Simulation summary

According to r2SCAN, amorphous Al0.8Pr0.2O1.5 on Si (remark: a learned potential made the glass; this method failed its lab check) has an insulator density of 3.734 g/cm³ and an insulator's optical permittivity of 2.915.
According to r2SCAN + spin-orbit coupling, C8H5N4NaO4 [P-1] (remark: The holes are so heavy that they may hop rather than move in bands, which the calculation assumes) has a undoped conductivity over relaxation time (third, 900 K) of 2.2e-06 ×10¹⁸ per Ω m s.
According to r2SCAN, Sc2PtSn [P21/m] has a field gradient Vzz (Pt) of 12.7 ×10²¹ V/m² and a field gradient's asymmetry (Pt) of 0.21.
At the r2SCAN+rVV10 with HSE06 band edges level, Tm incorporated on the Ca sublattice in anti-K2NiF4-type Bi<sub>2</sub>Ca<sub>4</sub>O (Wyckoff position 4c at (0, 0.5, 0), growth conditions giving the defect its lowest formation energy) (remark: further charges may be stable) shows a formation energy with Fermi level in mid gap of 0.04 eV.
At the HSE06 level, a B interstitial in aragonite-type PrBO<sub>3</sub> (remark: 4f levels left out) shows a transition level above valence band (+3/+1) of 3.90 eV and a transition level below conduction band (+3/+1) of 2.44 eV.
At the r2SCAN level, the 193Ir Mössbauer spectrum of NiIrPt [P4/nmm] shows a quadrupole splitting (Ir) of 0.44 mm/s, a field gradient Vzz (Ir) of 2.87 ×10²¹ V/m² and a field gradient's asymmetry (Ir) of 0.00.
At the r2SCAN + spin-orbit coupling level, RuMnV<sub>4</sub> [#65] shows an orbital moments (spins along b, Mn) of 0.014 μB, an orbital moments (spins along b, Ru) of 0.015 μB, an orbital moments (spins along a, Mn) of 0.010 μB and an orbital moments (spins along a, Ru) of 0.015 μB.
According to r2SCAN, Ge covered by AlO<sub>0.33</sub>N<sub>0.78</sub> (remark: a learned potential made the glass; this method failed its lab check) has an insulator density of 3.034 g/cm³ and an insulator's optical permittivity of 3.930.